At the DFT (LDA) level, NiGaAs [F4̄3m, #216] shows a volume of 14.8 Å³ per atom.

According to PET-OMAD-S (machine-learned potential), InAlPAs [P4̄m2, #115] has a G_Hill of 32.25 GPa, a Young's modulus (Voigt–Reuss–Hill average) of 83.44 GPa, an elastic stiffness coefficient c11 of 119.4 GPa, an elastic stiffness coefficient c12 of 31.15 GPa, an elastic stiffness coefficient c13 of 52.67 GPa and an elastic stiffness coefficient c33 of 94.21 GPa.

At the DFT (LDA) level, KGaGe [P6₃/mmc, #194] shows a lowest optical phonon frequency at Γ (imaginary shown as negative) of 42.55 1/cm.

At the DFT-PBEsol level, Sr3SSe2 [P-3m1] shows a formation energy per atom of -2.12 eV/atom.

According to HISS, Ru₂Al [P3̄m1, #164] (remark: not the ground state) has a calculated bandgap of 0.00 eV.

According to DFT-HSE06, ordered CdS₀.₆Se₀.₄ [I4̄m2, #119] (remark: without LO-TO splitting) has a highest Γ-point phonon frequency of 283 1/cm.

According to DFT-PBEsol, Co4Ni [Immm] (+2.4% biaxial strain in the (100) plane, other dimensions held) has a DOS near E_F (about ±0.2 eV) of 1.147 states/eV per atom, a spin polarization around the Fermi energy of -73.41 %, a largest atomic spin magnetic moment of 1.736 Bohr magnetons, a total energy per atom referenced to zero strain of 19.80 meV/atom and an average in-plane stress (σ_xx + σ_yy)/2 (tensile > 0) of 11.86 GPa.

At the DFT-r2SCAN level, PbCd4Te5 [Imm2] shows a relative permittivity ε_r (electronic contribution, averaged over directions) of 7.667 and a static refractive index n(0) averaged over directions of 2.769.

At the DFT-r2SCAN level, ordered InP₀.₂₅Sb₀.₇₅ [R3m, #160] (in the Ga₄PSb₃ lattice) shows a DOS near E_F (about ±0.2 eV) of 0.025 states/eV per atom.

According to BEEF-vdW, ZnSi₃ [P6̄m2, #187] has a calculated bandgap of 0.00 eV.

At the DFT-HSE06 level, K₂PdCl₃Br [Amm2, #38] shows a volume of 31.5 Å³ per atom.

At the DFT-r2SCAN level, Ga₅Al₃N₆As₂ [P3m1, #156] shows a volume of 13.5 Å³ per atom.

According to DFT-r2SCAN, Al₃InS₂Se₄ [P1, #1] has a calculated bandgap of 2.39 eV.

At the EAM (force field) level, MoPt3Cu2 [P4/mmm] shows a bulk modulus K of 194 GPa.

At the r2SCAN+SOC level, HfNbN2 [P-6m2] (1 + 1 superlattice) (remark: doubtful: it includes the strain energy of another functional's geometry) shows a formation energy per atom of -1.61 eV/atom.

At the DFT-r2SCAN level, CuZn2Ga [Pmm2] shows a λ of 0.390 and a mean free path l_e of conduction electrons at room temperature of 14.41 nm.